Calculated properties

We ran r²SCAN+U on CdI2-type platinum dioxide and found that its cell volume per atom is 12.0 Å³/atom.
We ran r²SCAN on RuPo2 (space group Pnnm) and found that its cell volume per atom is 26.0 Å³/atom.
We ran r²SCAN+rVV10 on Sn8Si4TeSe5S10 (space group P1) and found that its cell volume per atom is 26.0 Å³/atom.
When LiRaN (space group Pnma) is calculated with r²SCAN+rVV10, the cell volume per atom is 19.6 Å³/atom.